Computed values

[DFT-HSE06] hexagonal La2O3 (#164), v_La–Ge_La center, charge -1, spin 1/2, about C1 symmetry, nucleus: La with 7 O at 2.34 to 2.71 Å, 2.71 Å from the atom with the most spin (remark: this charge is never the stable one; the isotropic part lacks core polarization): A_iso(¹³⁹La) = -16.6 MHz, ¹³⁹La dipolar hyperfine term A_dip (A∥ = A_iso + 2A_dip) = 0.64 MHz